Task: estimate the GGA-PBEsol result for NbRu2Al (Fm-3m) (at 12 GPa) (remark: without LO-TO splitting).
Answer: highest Γ-point phonon frequency 334 cm^-1

Q: What does GGA-PBEsol give for antiperovskite Sr$_3$NSb (Pm$\bar{3}$m, #221) (+2.4% biaxial strain in the (111) plane)?
A: The mean atomic volume is 28.0 Å³/atom.